First-principles data

| Crystal | Symmetry | System | Functional | Remark | Result | observed |
|---|---|---|---|---|---|---|
| ordered Ta₀.₅Nb₀.₅Se₄ | P422 | Se-site S (S_Se), doped with 6.25% sulfur | DFT-r2SCAN | - | average nearest-neighbor distance at the 3-coordinate dopant site 2.514 Å | - |
| Mo₂RuAl₅ | P4/mmm | neutral vacancy on the Ru sublattice (V_Ru), 32-atom supercell, elemental reference states | TPSS | doubtful: it includes the strain energy of another functional's geometry | defect formation energy 0.6 eV | - |
| CrFCl₂ | Immm | Cl-site S (S_Cl), 1 out of 16 | MVS | - | net spin magnetization integrated over the cell 1.002 μ_B; largest local magnetic moment (spin contribution) 2.915 μ_B | - |
| Nb₂Rh₃Zn | P4/mmm | (110)-oriented surface, film thickness 8.1 Å | r2SCAN+SOC | doubtful: it includes the strain energy of another functional's geometry | surface energy σ 2.3 J/m2 | - |
| Ta₄Nb₄AsP₇ | Cm | Ta-site Zr (Zr_Ta) (site 2 of 4), 1 out of 8 | HISS | - | density of states within about 0.4 eV of the Fermi energy 0.163 states/eV per atom | - |
| Ga₁₁GeSe₆S₆ | P31m | pair in the close arrangement | r2SCAN+rVV10 | doubtful: the reference from which the result counts may be unsound | pair binding energy (negative = bound) -1.045 eV | - |
| VMoNi8 | P4/m | - | DFT-HSE06 | - | bulk elastic modulus 237 GPa | - |
| ZnTiO₃ | Cmc2₁ | (010)-oriented surface, film thickness 13.7 Å | OFR2 | - | calculated smallest direct gap 2.435 eV | bulk ZnTiO3 (R-3): band gap = 3.06 eV |
| C15 TiCo2 | Fd-3m | Ce substituting for Ti, 1 in 8 | DFT-HSE06 | - | density of states within about 0.4 eV of the Fermi energy 0.871 states/eV per atom | - |
| Pb₃S₂Se | Immm | (100)-oriented surface, film thickness 4.2 Å | DFT (LDA) | doubtful: it includes the strain energy of another functional's geometry | surface energy σ 0.4 J/m2 | - |
| CdBiSb | P3m1 | (112̄0)-oriented surface, film thickness 12.8 Å | MS-PBEl | - | WF 4.2 eV | - |
| Y₇FeI₁₂ | R3̄ | - | r2SCAN0 | - | calculated largest gap near E_F 0.863 eV; calculated E_LUMO − E_HOMO 0.863 eV; largest local magnetic moment (spin contribution) 1.982 μ_B | - |
| Y2ScAlN4 | C2/m | Hf substituting for Y, 1 in 8 | DFT-HSE06 | - | calculated largest gap near E_F 1.252 eV; calculated E_LUMO − E_HOMO 0.000 eV | - |
| Sr6V4AsO15 | R3m | - | r2SCAN-L | - | largest local magnetic moment (spin contribution) 0.340 μ_B | - |
| BaAg₂InSe₄ | I4̄2m | (100)-oriented surface, film thickness 7.2 Å | DFT-r2SCAN | - | average distance from each atom to its closest neighbor 2.629 Å; slab thickness between the outermost nuclei 6.664 Å; minimum interatomic distance 2.517 Å | - |
| SrTlSCl | R3m | neutral Sr vacancy, 28-atom cell | r2SCAN+rVV10 | - | calculated largest gap near E_F 1.853 eV; calculated E_LUMO − E_HOMO 0.925 eV | - |
| Heusler MnCo₂Si | - | Si-site Pd (Pd_Si), 1 out of 8 | DFT-PBEsol | - | substitution energy 2.3 eV | - |
| B₂NP | P4̄m2 | - | PET-OMat-S (machine-learned potential) | - | bulk elastic modulus 221 GPa | - |
| PbFe₂HfO₆ | Amm2 | O-site H (H_O) (next to 1 Fe and 1 Hf), doped with 5.56% hydrogen | TPSSh | not the ground state | calculated largest gap near E_F 1.036 eV; calculated E_LUMO − E_HOMO 1.036 eV; net spin magnetization integrated over the cell 29 μ_B; largest local magnetic moment (spin contribution) 4.032 μ_B | - |
| wurtzite CuH | - | - | DFT-PBEsol | - | E_f 0.1 eV per atom | formation enthalpy = 5.1 kcal/mol (298 K) |
| WMo2Ge3Si3 | Cm | - | DFT (LDA) | - | density of states within about 0.4 eV of the Fermi energy 0.187 states/eV per atom | - |
| TaSi2 | I4/mmm | - | DFT-r2SCAN | - | density 9.047 g cm⁻³; average distance from each atom to its closest neighbor 2.674 Å; average distance d_avg from Si to the 10 nearest atoms 2.686 Å | TaSi2 (P6222): density = 9.2 g/cm³ |
| Co₃Pt₅ | P4/mmm | (110)-oriented surface, film thickness 5.7 Å | DFT-HSE06 | doubtful: the cells may be in different spin or electronic states, so their differences needn't come from the stated change | density of states within about 0.2 eV of the Fermi energy 0.381 states/eV per atom; spin polarization ratio near the Fermi energy -17.83 %; largest local magnetic moment (spin contribution) 2.559 μ_B | - |
| Co5Ir7 | Cmmm | - | DFT-r2SCAN | - | polycrystalline longitudinal elastic wave velocity v_l 5.033 km s⁻¹; polycrystalline transverse sound velocity 2.622 km s⁻¹; Debye temperature from elastic constants 372.1 K | - |